With r2SCAN, we obtain for substitutional Ga on the Ca site (GaCa) in cotunnite-type CaF2 (site fraction 1/8) a net magnetic moment of the simulation cell (spin only) of 1 μB and a maximum spin magnetic moment on a single atom of 0.279 μB.
With r2SCAN, we obtain for a neutral Pd vacancy (VPd) in RbKPdBr4 in Pmmm, no. 47 (28 atoms/cell) a net magnetic moment of the simulation cell (spin only) of 2 μB and a maximum spin magnetic moment on a single atom of 0.429 μB.
Calculations on a neutral O vacancy (VO) (3-fold site) in BaMnS2O8 in P321, no. 150 (36 atoms/cell) with HISS yield a net magnetic moment of the simulation cell (spin only) of 15 μB and a maximum spin magnetic moment on a single atom of 4.451 μB.
With SOGGA, we obtain for Pb substituting for Sn in Ba3MnSn2O9 in P-3m1 (1 in 4) a net magnetic moment of the simulation cell (spin only) of 6 μB and a maximum spin magnetic moment on a single atom of 2.676 μB.
Calculations on Mn substituting for Ag (6-fold site) in Ag4TeO4S in P213 (1 in 16) with PBEsol+SOC (remark: doubtful: the moment doesn't fit the electron count, so bands are partly filled on this k-mesh) yield a net magnetic moment of the simulation cell (spin only) of 4.251 μB, a maximum spin magnetic moment on a single atom of 4.113 μB and a maximum absolute local orbital moment of 0.019 μB.
Calculations on substitutional Mo on the Nb site (Mo_{Nb}) in NbVO5 in C2/m, no. 12 (site fraction 1/6) with PBEsol yield a net magnetic moment of the simulation cell (spin only) of 0.999 μB and a maximum spin magnetic moment on a single atom of 0.546 μB.
With optPBE-vdW, we obtain for substitutional Pb on the vanadium site (Pb_{V}) in tetragonal ZnV2O4 (site fraction 1/8) (remark: doubtful: the cells may be in different spin or electronic states, so their differences needn't come from the stated change) a net magnetic moment of the simulation cell (spin only) of 3.64 μB.
With r2SCAN, we obtain for substitutional Bi on the Te site (BiTe) (site 3 of 3) in BaAg2SiSTe3 in P1, no. 1 (16.7% Bi doping) a net magnetic moment of the simulation cell (spin only) of 0.926 μB and a maximum spin magnetic moment on a single atom of 0.227 μB.
With HSE12s, we obtain for substitutional Pb on the In site (PbIn) (4-fold site) in a sheet of ZnIn2S4 (site fraction 1/8) (remark: doubtful) a net magnetic moment of the simulation cell (spin only) of 0.499 μB and a maximum spin magnetic moment on a single atom of 0.077 μB.
With PBEsol, we obtain for a neutral Zr vacancy (VZr) (4-fold site) in Zr3SiO8 in I-42m, no. 121 (24 atoms/cell) a net magnetic moment of the simulation cell (spin only) of 4 μB and a maximum spin magnetic moment on a single atom of 0.604 μB.
With r2SCAN+rVV10, we obtain for a neutral N vacancy (next to 1 Mg and 3 Sc) in MgSc6SnN8 in P-42m (32-atom cell) a net magnetic moment of the simulation cell (spin only) of 1 μB and a maximum spin magnetic moment on a single atom of 0.062 μB.
Calculations on substitutional Cu on the W site (CuW) in WO3 in Pm-3m, no. 221 (6.25% Cu doping) with PBEsol (remark: doubtful) yield a net magnetic moment of the simulation cell (spin only) of 4.998 μB.
Calculations on a neutral K vacancy (VK) (site 1 of 2) in K2CaSnO4 in P2/m, no. 10 (32 atoms/cell) with LDA (remark: doubtful: the moment doesn't fit the electron count, so bands are partly filled on this k-mesh) yield a net magnetic moment of the simulation cell (spin only) of 0.888 μB and a maximum spin magnetic moment on a single atom of 0.096 μB.
With BEEF-vdW, we obtain for a neutral Ni vacancy (site 3 of 3) in CrRh2Ni5 in Pbam (32-atom cell) (remark: doubtful: the cells may be in different spin or electronic states, so their differences needn't come from the stated change) a net magnetic moment of the simulation cell (spin only) of 1.424 μB.
Calculations on substitutional Pb on the Al site (PbAl) (site 4 of 4) in Al3P2As in P-4m2, no. 115 (site fraction 1/24) with LDA (remark: doubtful) yield a net magnetic moment of the simulation cell (spin only) of 0.000 μB and a maximum spin magnetic moment on a single atom of 0.000 μB.
Calculations on a neutral Sc vacancy in Sc6InN7 in R-3 (28-atom cell) with r2SCAN (remark: doubtful: the moment doesn't fit the electron count, so bands are partly filled on this k-mesh) yield a net magnetic moment of the simulation cell (spin only) of 1.868 μB and a maximum spin magnetic moment on a single atom of 0.395 μB.
Calculations on substitutional As on the Se site (AsSe) (site 1 of 2) in BPSe4 in P222, no. 16 (site fraction 1/32) with rVV10 (remark: doubtful: the cell isn't fully relaxed) yield a net magnetic moment of the simulation cell (spin only) of 0.000 μB and a maximum spin magnetic moment on a single atom of 0.000 μB.
With r2SCAN, we obtain for a neutral Ba vacancy (VBa) (site 1 of 2) in Ba3As2P in P-62m, no. 189 (36 atoms/cell) a net magnetic moment of the simulation cell (spin only) of 1.998 μB and a maximum spin magnetic moment on a single atom of 0.171 μB.
Calculations on substitutional Co on the Fe site (CoFe) in K2FeC4O4 in Fddd, no. 70 (site fraction 1/4) with PBEsol yield a net magnetic moment of the simulation cell (spin only) of 1 μB and a maximum spin magnetic moment on a single atom of 0.228 μB.
With PBEsol, we obtain for neutral F in an interstitial position (F_{i}) in ScAl2N3 in Cm, no. 8 (36 atoms/cell) a net magnetic moment of the simulation cell (spin only) of 0.999 μB and a maximum spin magnetic moment on a single atom of 0.097 μB.
Calculations on substitutional Ti on the Zn site (TiZn) (site 4 of 4) in 8H-ZnS (site fraction 1/24) with vdW-DF2 yield a net magnetic moment of the simulation cell (spin only) of 1.931 μB and a maximum spin magnetic moment on a single atom of 1.435 μB.
Calculations on Sr substituting for La (7-fold site) in La2SiO5 in P21/c (1 in 8) with HLE17 yield a net magnetic moment of the simulation cell (spin only) of 1.007 μB and a maximum spin magnetic moment on a single atom of 0.687 μB.
Calculations on a neutral Cr vacancy (VCr) (site 2 of 2) in ScCr2AlS6 in R3, no. 146 (30 atoms/cell) with rSCAN yield a net magnetic moment of the simulation cell (spin only) of 12.01 μB and a maximum spin magnetic moment on a single atom of 3.023 μB.
Calculations on substitutional Sb on the Ge site (SbGe) in GeClBr in Pmn21, no. 31 (site fraction 1/8) with HLE16 yield a net magnetic moment of the simulation cell (spin only) of 0.998 μB and a maximum spin magnetic moment on a single atom of 0.401 μB.
With HISS, we obtain for neutral interstitial O (O_{i}) in MnO2 in Pnnm, no. 58 (24 atoms/cell) a net magnetic moment of the simulation cell (spin only) of 0.000 μB and a maximum spin magnetic moment on a single atom of 2.702 μB.
With r2SCAN, we obtain for P substituting for Se (site 5 of 6) in MgCdSe2 in P3m1 (1 in 24) a net magnetic moment of the simulation cell (spin only) of 1 μB and a maximum spin magnetic moment on a single atom of 0.454 μB.
Calculations on a neutral Ca vacancy (VCa) in Ca2TiO4 in Fddd, no. 70 (28 atoms/cell) with r2SCAN yield a net magnetic moment of the simulation cell (spin only) of 2 μB and a maximum spin magnetic moment on a single atom of 0.364 μB.
Calculations on substitutional Ge on the P site (Ge_{P}) in ε-VPO5 in Cc, no. 9 (site fraction 1/4) with BLYP+U yield a net magnetic moment of the simulation cell (spin only) of 0.998 μB and a maximum spin magnetic moment on a single atom of 0.236 μB.
With LDA, we obtain for substitutional Bi on the Cr site (BiCr) (site 2 of 2) in RbCrCl3 in C2/c, no. 15 (site fraction 1/8) (remark: not the ground state) a net magnetic moment of the simulation cell (spin only) of 29 μB and a maximum spin magnetic moment on a single atom of 4.031 μB.
Calculations on a neutral Na vacancy (VNa) in NaGaBr4 in Pnma, no. 62 (24 atoms/cell) with DD-RSH-CAM yield a net magnetic moment of the simulation cell (spin only) of 1 μB.
Calculations on a neutral O vacancy (VO) (next to 1 Bi, 1 In and 1 Ru) in RuIn2BiO8 in Cmmm, no. 65 (24 atoms/cell) with HSE06 (remark: doubtful: the cells may be in different spin or electronic states, so their differences needn't come from the stated change) yield a net magnetic moment of the simulation cell (spin only) of 4 μB and a maximum spin magnetic moment on a single atom of 1.711 μB.
Calculations on a neutral Al vacancy in KNaAl2Si2 in P4mm (48-atom cell) with PBEsol (remark: doubtful) yield a net magnetic moment of the simulation cell (spin only) of 0.498 μB and a maximum spin magnetic moment on a single atom of 0.041 μB.